Computed values

1. gaseous Cr(CO)4(SMe2), name: tetracarbonyl(dimethyl sulfide)chromium: ωB97X-D3(BJ) shortest centre–ligand Cr–C bond distance 1.826 angstrom, center-to-ligand d_max(Cr–C) 1.896 angstrom, R_Cr–S 2.333 angstrom, minimum bond angle θ(C–Cr–C) 88 degrees, maximum C-Cr-C angle 174 degrees, C-Cr-S bond angle (min.) 93 degrees